Computed values

* NbMoS4 (C2/m): PBE+D3(BJ) (remark: doubtful) density of states within about 0.4 eV of the Fermi energy 0.449 states/eV per atom